r²SCAN ΔSCF on r²SCAN+rVV10 geometries predicts that a C atom (bonded to 3 H and N; one of 6 alike) of intact adsorbed SiH(NMe2)3 on bare TiN(100) (coverage 0.86 per nm²) (remark: not checked against measurements) has an initial-state part of the C 1s shift (relative to C bonded to 3 H and N in gaseous SiH(NMe2)3, after adding the adsorbate-free surface's work function) of 0.25 eV. r²SCAN ΔSCF on r²SCAN+rVV10 geometries gives a C atom (bonded to O and Co; one of 6 alike) of intact adsorbed dicobalt hexacarbonyl tert-butylacetylene on hydroxylated monoclinic HfO2(-111), with 2.3 terminal OH and 2.3 bridging OH per nm² (coverage 0.76 per nm²) (remark: not checked against measurements) an initial-state part of the C 1s shift (relative to C bonded to O and Co in gaseous CCTBA, a mean over 6 such atoms) of 0.82 eV. r²SCAN ΔSCF on r²SCAN+rVV10 geometries gives a C atom (bonded to O and Co; C-O 1.14 Å, C-Co 1.78 Å; one of 3 alike) of intact adsorbed dicobalt hexacarbonyl tert-butylacetylene on bare α-Al2O3 (0001) substrate (θ = 0.73 nm⁻²) (remark: not checked against measurements; a bond of the surface opens) an initial-state part of the C 1s shift (relative to C bonded to O and Co in gaseous CCTBA, a mean over 6 such atoms) of 0.81 eV. r²SCAN ΔSCF on r²SCAN+rVV10 geometries predicts that a C atom (bonded to O and Mo, and to N of the surface; one of 2 alike) of intact adsorbed Mo(CO)6 on bare β-Si3N4(0001) (coverage 0.67 per nm²) (remark: not checked against measurements; the surface is metastable, as it has a lower form; at best metastable, as a reacted form is lower) has an initial-state part of the C 1s shift (relative to C bonded to O and Mo in gaseous hexacarbonylmolybdenum) of 0.77 eV.